DFT results

[DD-r2SCANH with spin-orbit coupling] β-InGaO3: calculated bandgap energy = 4.64 eV [measured: band gap = 3.3 eV (β-Ga2O3 type, approximate)]